Q: What does HSE06 give for LiH4BO4 in I-4?
A: The calculated band gap is 7.09 eV.

Q: What does r2SCAN give for rhombohedral Ce$_{2}$SeF$_{4}$ in R$\bar{3}$m, rhombohedral?
A: The calculated band gap is 0.92 eV.

Task: estimate the HSE06 result for rhombohedral GaTlO$_{2}$ in R32, rhombohedral.
Answer: calculated band gap 3.44 eV

Q: What does HSE06 give for orthorhombic Pd$_{4}$KF$_{4}$ in Cmmm, orthorhombic?
A: The calculated band gap is 0.00 eV.

Q: What does HSE06 give for tetragonal BiBa$_{2}$H in P4/nmm, tetragonal?
A: The calculated band gap is 1.09 eV.

Q: What does r2SCAN give for orthorhombic IrLaO$_{3}$ in Cmcm, orthorhombic?
A: The calculated band gap is 1.02 eV.

Q: What does HSE06 give for monoclinic PtI$_{3}$Cl in Pc, monoclinic?
A: The calculated band gap is 1.38 eV.

Q: What does r2SCAN give for hexagonal CrVGeC in P6$_{3}$mc, hexagonal (no spin)?
A: The calculated band gap is 0.00 eV.